First-principles data

Within HSE06 on r2SCAN geometries, an O atom (bonded to 1 In, 1 Ga and 1 Zn; 2.90 Å from the defect) at interstitial H (charge -1; as H on metal; nearest metals In at 1.8 Å, In at 2.0 Å, In at 3.3 Å, Zn at 3.4 Å and Ga at 3.4 Å) in a-InGaZnO4 at a low density of 5.53 g/cm³ (remark: such values missed their lab check; a learned potential made the glass; usually not the lowest form at this charge; the sign means little, as η is near 1) is found to have a ¹⁷O NMR quadrupolar coupling parameter C_Q of -2.90 MHz.
Within HSE06 ΔSCF on r2SCAN+rVV10 geometries, a C atom (in C7H5O2Ru; bonded to O and Ru; one of 2 alike) of the adsorbed product of the step O-H* + RuCpEt(CO)2 → O-Ru(C5H5)(CO)2* + C2H6 on α-cristobalite SiO2(101) surface with 4.9 single silanol groups per nm² (θ = 0.61 nm⁻²) (remark: not checked against measurements; the product may have lower forms) is found to have a core-level C 1s binding-energy shift (relative to C bonded to O and Ru in gaseous RuCpEt(CO)2) of 0.90 eV.
the gas-phase reaction LaCp2(NEtMe) → LaCp2 + NEtMe was studied in a collision-limit estimate on ωB97M(2)//PBE0-D3(BJ) (remark: not checked against measurements), where its upper-limit estimate of log10(k_∞ / s⁻¹) at T = 200 °C equals -18.3, its upper-limit estimate of log10(k_∞ / s⁻¹) at T = 300 °C equals -11.8 and its upper-limit estimate of log10(k_∞ / s⁻¹) at T = 400 °C equals -7.2.
Within LAK on r2SCAN geometries, an O atom (bonded to 3 Ga; 2.02 Å from the defect) at an O vacancy holding one H (charge +1; as H on metal; the missing O was bonded to 3 Ga; nearest metals Ga at 1.7 Å, Ga at 1.9 Å, Ga at 2.1 Å, Ga at 3.3 Å and Ga at 3.4 Å) in glassy Ga2O3 (remark: such values missed their lab check; a learned potential made the glass) is found to have a ¹⁷O NMR quadrupolar coupling parameter C_Q of 5.54 MHz.
Within r2SCAN+rVV10, the reaction O-H* + HfCpCl3 → O-Hf(C5H5)Cl2* + HCl (HfCpCl3 = trichloro(cyclopentadienyl)hafnium) on hydroxylated (-111) surface of monoclinic ZrO2, with 4.5 bridging OH groups per nm² (supercell area of 1.33 nm²) (remark: this method missed its lab check on barriers; a higher saddle may lie on the way; an unconfirmed saddle) is found to have a transition-state energy relative to the separated reactants of -1.39 eV.
Within r2SCAN-D4//ωB97X-D3(BJ), the gas-phase reaction CH3CH2OH + Si(O)(OSiH3)2 → Si(OH)(OSiH3)2(OCH2CH3) (second reactant: a molecular model of a silanone, which is an Si=O; surface modeled: silica) (remark: not checked against measurements) is found to have a ΔH of reaction at 298 K of -302.7 kJ mol⁻¹.
Within PBE0-D3(BJ)//ωB97X-D3(BJ), the gas-phase ion-pair formation e⁻ + Zr(NMe2)2(OH) → Zr(NMe2)2⁺ + OH⁻ + e⁻ (remark: not checked against measurements) is found to have a thermodynamic energy threshold E_thr at 0 K of 9.32 eV.
Within rev-vdW-DF2, SiH2I2 on the bare TiN(100) surface (molecular adsorption, coverage 0.86 nm⁻²) (remark: the same calculation in r2SCAN+rVV10 missed its lab check; partly dissociated, with a bond stretched by over 18%) is found to have an E_ad (negative values indicate attraction to the surface) of -2.18 eV.
Within ωB97X-D3(BJ), the gas-phase abstraction Rh(Me-amd)(CO)2 + H → Rh(CH3NC(CH2)NCH3)(CO)2 + H2 (Me-amd: N,N'-dimethylacetamidinate) is found to have an activation entropy at 298 K and 1 bar relative to the separated reactants on the doublet surface of -106.9 J/(mol K) and a ZPE(TS) − ΣZPE(isolated reactants) for the doublet path of -6.5 kJ mol⁻¹.
Within PBEsol on r2SCAN geometries, the Holt-type inversion domain boundary on (10-10) in aluminum nitride (P6_3mc, hexagonal) (after shear displacement parallel to the boundary plane, starting from the ideal structure) (remark: not checked against measurements) is found to have a planar fault energy of 5707 mJ/m².
Within optB88-vdW//r2SCAN+rVV10, the reaction N-H* + Si3H8 → N-SiH(SiH3)2* + H2 on amorphous Si2N2O with 1.7 NH2, 3.4 OH and 3.4 NH per nm² (1.18 nm² cell) (remark: r2SCAN+rVV10 missed its lab check on barriers; its edge-sharing tetrahedra may be unusually reactive; one patch of a glass that a learned potential made; the slab has a lower form) is found to have an E_a from the adsorbed state of 1.67 eV and a transition-state energy relative to the separated reactants of 0.95 eV.
Within ωB97M-V//ωB97X-D3(BJ), the gas-phase dissociation Ge(O)H2⁻ → Ge(O)H + H⁻ (remark: not checked against measurements) is found to have a dissociation energy (T = 0 K) of 3.19 eV.
Within PBEsol on HSE06 geometries, Cu on Ga's site in wurtzite GaN (P63mc) (charge -1, spin 1/2, about Cs symmetry, nucleus: Ga with 4 N at 1.92 to 1.97 Å, 3.14 Å from the atom with the most spin, mean of 2 alike) (remark: not a gapped ground state in this method) is found to have a C_Q(⁶⁹Ga) of -8.88 MHz and a Voronoi atomic spin population ρ of 0.002 electrons.
The (O_{i} + O_{i}) complex in 4H-silicon carbide (4H polytype, charge +1, spin 1/2, about Cs symmetry, nucleus: Si with 1 O at 1.71 Å and 3 C at 1.84 to 1.86 Å, 2.53 Å from the atom with the most spin) was studied in r2SCAN on HSE06 geometries (remark: this charge is never the stable one; the isotropic part lacks core polarization), where its Fermi-contact hyperfine coupling a for silicon-29 equals -32.5 MHz and its axial spin-dipolar term b of the ²⁹Si A-tensor (A∥ = a_iso + 2b) equals -0.83 MHz.
The reaction HfCp(NMe2)3 → Hf(C5H5)(NMe2)2* + NMe2* (HfCp(NMe2)3 = (cyclopentadienyl)tris(dimethylamido)hafnium) at a full inhibitor layer of 1-octanethiol (bound by OctSH → C8H17S* + ½ H2; 6.1 per nm²), less one molecule per cell, on clean Cu(111) surface (supercell area of 1.48 nm²) was studied in rev-vdW-DF2//r2SCAN+rVV10 (remark: not checked against measurements; a lower path may exist; a surface atom is drawn up, over an unknown barrier; an inhibitor lifts off the surface, over an unknown barrier; from a constrained structure, not a true saddle; includes a rearrangement of the surface; the inhibitors move aside, over an unknown barrier), where its transition-state energy relative to the separated reactants equals 6.66 eV, its E_a from the adsorbed state equals 7.17 eV and its inhibitor-induced shift in transition-state energy (inhibited minus uninhibited surface, each at its best site) equals 6.85 eV.
gaseous AsFBr⁺ (singlet, cation of: bromofluoroarsenic) was studied in ωB97X-D3(BJ), where its harmonic wave number ν̃ of vibration 1 of 3 in order of increasing energy equals 221 cm⁻¹, its harmonic wave number ν̃ of vibration 2 of 3 in order of increasing energy equals 398 cm⁻¹ and its harmonic wave number ν̃ of vibration 3 of 3 in order of increasing energy equals 799 cm⁻¹.
Within rev-vdW-DF2//r2SCAN+rVV10, AlHMe2 adsorbed on hydroxylated anatase TiO2(001), with 4.7 terminal OH per nm² (molecular adsorption, coverage 0.78 nm⁻²) (remark: not checked against measurements; the real surface's reconstruction is left out; counts from the monomer, though the vapour can be largely dimers; at best metastable, as a reacted form is lower in r2SCAN+rVV10) is found to have an E_ad (negative values indicate attraction to the surface) of -1.39 eV.
rutile platinum(IV) oxide (P4_2/mnm, tetragonal) (crystal structure from r2SCAN) was studied in LAK (remark: it has a gap, or nearly one, in some functional, so may be no metal; the lattice has imaginary phonons at 295 K in one or more functionals), where its average Fermi velocity equals 2.33 ×10⁵ m/s.
Interstitial H in CaF2 (Fm-3m) (in its lowest form at each charge) was studied in DD-r2SCAN (remark: not checked against measurements), where its diagonal component of the isotropic elastic dipole tensor, P_11 = P_22 = P_33 (charge state -1, E_F at VBM, positive for lattice expansion) equals 4.7 eV.
the monoanion [TiF(OH)4]⁻ in water solution (singlet trigonal-bipyramidal complex) was studied in ωB97M-V/SMD//B3LYP-D4 with no outer waters, where its Wiberg bond index (WBI) between Ti and F equals 0.59, its min. Ti–O(hydroxo) Wiberg bond order (WBO) equals 0.79 and its max Wiberg BO for Ti–hydroxo bonds equals 0.82.
PH3 on C-type (bixbyite) In2O3(111) after fluorination to 3.4 bridging F per square nanometre (molecular adsorption, coverage 0.56 nm⁻²) was studied in HSE06-D3//r2SCAN+rVV10 (remark: not checked against measurements), where its E_ad (negative values indicate attraction to the surface) equals -0.91 eV.
Cl-atom loss on electron ionization of gaseous ReCl3 (products: ReCl2⁺ + Cl + 2 e⁻) was studied in ωB97M-V//ωB97X-D3(BJ) (remark: not checked against measurements), where its thermodynamic energy threshold E_thr at 0 K equals 12.20 eV.
tmeda adsorbed on Ni/Si-terminated NiSi(010) (axes b < a < c) (tmeda: tetramethylethylenediamine) was studied in rev-vdW-DF2, where its shortest N–Si bond length between adsorbate and surface equals 2.16 Å, its d_max(C-N) within the adsorbate equals 1.49 Å and its intramolecular C–C bond length of the adsorbed species equals 1.53 Å.
The reaction ZrCl3* + F* + SiCl4(g) → ZrCl4* + SiFCl3(g) at a top Zr atom (originally bonded to already come out onto the surface, 6.4 Å from its site, and has 6 F) on fluorinated monoclinic ZrO2(-111), with 18.0 F per nm² (in a rebuilt form of the surface, 1.33 nm² cell) was studied in r2SCAN+rVV10 (remark: not checked against measurements; a state may be metastable; the surface has many rebuilt forms, and lower ones may exist; the surface is metastable, as it has a lower form), where its ΔE of ligand uptake equals -0.04 eV.